{"compound": "CdI2-type PdTe₂", "system": "point defect Al_Pd, sublattice concentration 1/9", "method": "MS-PBEl", "remark": "doubtful: it includes the strain energy of another functional's geometry", "substitution energy E_sub [eV]": 0.45}
{"compound": "Cu3PSe4", "space_group": "Pmn21", "system": "I substituting for Se (site 3 of 3), 1 in 16", "method": "PET-MAD-S 1.6 (machine-learned potential)", "substitution energy E_sub [eV]": 0.74}